DFT results

LDA predicts that Pb-alloyed RP Sr₅Ti₄O₁₃ (4 Sr → Pb per 2 f.u.) (most stable ordering found, fully relaxed to zero stress, space group P-1, a ≤ b in the undistorted Ruddlesden-Popper cell) (remark: the same calculation in PBEsol on the r2SCAN+rVV10 structure missed its lab check) has an optical permittivity along a of 6.87, an optical permittivity along b of 6.50 and an optical permittivity along c of 6.74. r2SCAN molecular dynamics predicts that a primary Ga recoil in gallium phosphide (F-43m, #216) (T = 0 K, N = 144 atoms, CN = 4 (P), PKA direction [1 1 0.17], 28° off the PKA→P bond vector, impact parameter b = 0.5 Å to Ga 3.8 Å ahead) has a farthest excursion of the struck atom (after a recoil of 20.6 eV) of 2.95 Å, a farthest excursion of the struck atom (after a recoil of 24.8 eV) of 3.39 Å, a farthest excursion of the struck atom (after a recoil of 29.7 eV) of 3.95 Å, a farthest excursion of the struck atom (after a recoil of 32.6 eV) of 4.34 Å and a farthest excursion of the struck atom (after a recoil of 35.7 eV) of 4.58 Å. harmonic transition-state theory on r2SCAN+rVV10//rev-vdW-DF2 predicts that HI(ads) → H(ads) + I(ads) over Mo(110) at 2.7 nm⁻² CH₂CHCH₂ precoverage (in-plane cell area 1.12 nm²) (remark: the same calculation in rev-vdW-DF2 missed its lab check on clean surfaces' barriers) has a log10 of the forward rate constant in s⁻¹ (200 °C) of 9.3, a log10 of the forward rate constant in s⁻¹ (300 °C) of 10.0, a log10 of the forward rate constant in s⁻¹ (400 °C) of 10.4 and a log10 of the backward rate constant in s⁻¹ (300 °C, per site at unit coverages) of -12.7. DD-PBE0 on HSE06 geometries gives N on C's site next to Si on C's site in 4H-SiC (P63mc) (4H polytype, charge 0, spin 1/2, on the hexagonal site of C and the quasi-cubic site of C, about Cs symmetry, nucleus: Si with 3 C at 1.87 to 1.90 Å and 1 N at 1.88 Å, 2.78 Å from the atom with the most spin) (remark: this charge is never the stable one; the isotropic part lacks core polarization) an isotropic ²⁹Si hyperfine coupling a of -9.14 MHz and an axial ²⁹Si hyperfine coupling b (A∥ = a + 2b) of -6.81 MHz.